compound & symmetry & case & theory & near-Fermi-level density of states (DOS, window half-width ≈ 0.2 eV) [states/eV per atom] & average vF [10⁵ m/s] \\
\hline
MgTi2Zn & P4mm & on the lattice of MgSc2Zn & r²SCAN+SOC & 0.785 & 2.892 \\